## titanium(III) oxyfluoride in P4/mmm, tetragonal, double counting: following, kelvin: 600
PBEsol+DMFT at 600 K, paramagnetic results
gap in the paramagnetic DMFT spectral function: 0.0 eV
effective mass enhancement from dynamical mean-field theory: 1.6
Sommerfeld constant per formula unit calculated within DMFT: 6.6 mJ/(mol K²)
largest persistent on-site moment along one axis in the paramagnetic DMFT solution: 0.3 Bohr magnetons
highest DMFT-calculated instantaneous local moment along the quantization axis: 1.30 Bohr magnetons

## Ba3Ga4Si2 in P-62m
DFT (r2SCAN) results
ΔHf: -0.58 eV/atom

## BrF2Tl in C2/m, monoclinic
optB86b-vdW results
crystallographic density Dx: 6.17 g/cc
E_hull (compound itself excluded from the hull): 52 meV/atom

## RbI2Cl in P213
r2SCAN+rVV10 results
calculated bandgap energy: 2.34 eV

## Cd2GeSi3As4 in P1
DFT (r2SCAN) results
ΔHf: -0.11 eV/atom

## Br6CuLi2Mn in P1, triclinic
r2SCAN+U results
ΔHf: -1.16 eV/atom

## Fe10O17Rb4 in P-1, triclinic
DFT (r2SCAN) results
cell volume per atom: 14.0 Å^3/atom

## Co15La2Ni2 in R-3m, rhombohedral
DFT (r2SCAN) results
crystallographic density Dx: 8.48 g/cc
E_hull (compound itself excluded from the hull): 52 meV/atom
atomisation energy per atom: 4.64 eV/atom
DOS at EF: 0.87 per eV per atom

## CoCs3O5 in Ima2, orthorhombic
r2SCAN+U results
cell volume per atom: 26.5 Å^3/atom

## SrY2TiO6 in P21
the RPA on formation and cohesion (on PBEsol's orbitals) results
E_coh (RPA): 6.37 eV/atom

## Al4C4Si in P6_3mc, hexagonal
DFT (r2SCAN) results
crystallographic density Dx: 3.03 g/cc
E_hull (compound itself excluded from the hull): 149 meV/atom
atomisation energy per atom: 5.59 eV/atom
observed: density 3.03 g/cm³ (hexagonal)

## Cs2PbAs2 in Ibam
r2SCAN+rVV10 results
cell volume per atom: 40.8 Å^3/atom